Within r²SCAN+rVV10, ScRh3(100) deposited on niobium phosphide (001) (remark: the work of separation and contact potential missed their lab checks) is found to have a work of separation of 4.08 J/m², a shortest distance across of 2.24 Å and a contact potential of 0.38 eV.

Within r²SCAN+rVV10, tantalum phosphide (001) deposited on dicalcium silicate (100) (remark: this method failed a lab check: work of separation) is found to have a work of separation of 0.43 J/m².

Within r²SCAN+rVV10, CaGeN2(001) deposited on Cu3VS4(100) is found to have a work of separation of 0.94 J/m² and an interface dipole of -1.27 eV.

lanthanum monotelluride (100) deposited on copper niobium sulfide (110) was studied in r²SCAN+rVV10 (remark: this method failed a lab check: work of separation), where its work of separation equals 0.73 J/m².

Within r²SCAN+rVV10, iridium trifluoride (0001) deposited on boron arsenide (110) is found to have a work of separation of 1.55 J/m².

Fm-3m YSb(100) on I-42d SiO2(001) was studied in r²SCAN+rVV10 (remark: this method failed a lab check: work of separation), where its work of separation equals 0.41 J/m².

yttrium borate (100) deposited on silver zinc tin sulfide (103) was studied in r²SCAN+rVV10, where its work of separation equals 0.94 J/m² and its interface dipole equals -1.13 eV.

Zr2InN(0001) deposited on silicon(111) was studied in r²SCAN+rVV10 (remark: this method failed a lab check: work of separation), where its work of separation equals 3.41 J/m².

Within r²SCAN+rVV10, trigonal silica(01-11) deposited on hexagonal cadmium sulfide (11-20) is found to have a work of separation of 0.41 J/m².

the zirconium carbide (110) (rock salt type)/tungsten(110) interface was studied in r²SCAN+rVV10, where its work of separation equals 4.36 J/m², its work of adhesion (at most twice the metal's surface energy) equals 4.36 J/m² and its contact angle equals 83 degrees.

Within r²SCAN+rVV10, the Ga-ended Ti2GaC(0001) (211 MAX type)/platinum(111) interface (remark: this method failed its lab check) is found to have a work of separation of 4.21 J/m² and a work of adhesion (at most twice the metal's surface energy) of 3.73 J/m².

the lithium gallate (100) (β-NaFeO2 type)/osmium(0001) interface was studied in r²SCAN+rVV10 (remark: this method failed a lab check: a work of adhesion's change between two substrates), where its work of separation equals 1.62 J/m², its work of adhesion (at most twice the metal's surface energy) equals 1.62 J/m² and its contact angle equals 124 degrees.

Within r²SCAN+rVV10, Pnma SrRuO3(010) on Cmcm CrB(010) is found to have a work of separation of 5.71 J/m².

iridium(111) deposited on silica(100) [I-42d] was studied in r²SCAN+rVV10 (remark: this method failed a lab check: work of separation), where its work of separation equals 0.91 J/m².

Within r²SCAN+rVV10, niobium phosphide (001) deposited on hexagonal niobium nitride (10-10) (remark: the work of separation and contact potential missed their lab checks) is found to have a work of separation of 2.61 J/m² and a contact potential of -0.96 eV.

Within r²SCAN+rVV10, ZrRh3(111) deposited on disilicon dinitride oxide (100) (remark: this method failed a lab check: work of separation) is found to have a work of separation of 2.95 J/m².

Within r²SCAN+rVV10, I41md NbAs(001) on P-43m Cu3VS4(100) (remark: this method failed a lab check: work of separation) is found to have a work of separation of 0.35 J/m².

Within r²SCAN+rVV10, iron(110) deposited on niobium arsenide (001) (remark: the work of separation and contact potential missed their lab checks) is found to have a work of separation of 3.21 J/m² and a contact potential of 0.39 eV.

P-3m1 Er2O2Se(0001) on F-43m GaN(111)A was studied in r²SCAN+rVV10, where its work of separation equals 2.57 J/m², its shortest distance across equals 1.91 Å and its interface dipole equals 0.95 eV.

boron carbide (010) deposited on calcium bromide (010) was studied in r²SCAN+rVV10, where its work of separation equals 0.21 J/m², its shortest distance across equals 2.25 Å and its interface dipole equals -0.32 eV.

P-43m Cu3TaSe4(100) on Fdd2 Sr3P4(110) was studied in r²SCAN+rVV10, where its work of separation equals 0.69 J/m².

trigonal germanium dioxide (10-11) deposited on indium oxide (100) was studied in r²SCAN+rVV10, where its work of separation equals 1.49 J/m² and its interface dipole equals -0.31 eV.

Within r²SCAN+rVV10, I41md TaP(001) on I4/mmm Ba2ZrS4(001) (remark: this method failed a lab check: work of separation) is found to have a work of separation of 0.50 J/m².

Within r²SCAN+rVV10, CoGa(110) deposited on trigonal germanium dioxide (10-11) (remark: this method failed a lab check: work of separation) is found to have a work of separation of 1.47 J/m².